| crystal | case | theory | remark | energy of the transition state with respect to the separated reactants [eV] |
|---|---|---|---|---|
| amorphous SiO₂ with 4.1 OH/nm² | reaction O-H* + AlCl3 → O-AlCl2* + HCl, surface cell area 1.45 nm² | optB88-vdW//r2SCAN+rVV10 | r2SCAN+rVV10 missed its lab check on barriers; one patch of a glass that a learned potential made; the slab has a lower form | -1.09 |